Calculated properties

Q: What does HSE give for Co2Fe3Ni7 [C2, no. 5] ((001) biaxial strain, ε = +2%)?
A: The electronic DOS in a window of about ±0.4 eV centered on the Fermi energy is 0.213 states/eV per atom, the spin polarisation in the vicinity of the Fermi level is 2.80 % and the highest spin moment of any atom is 3.391 μB.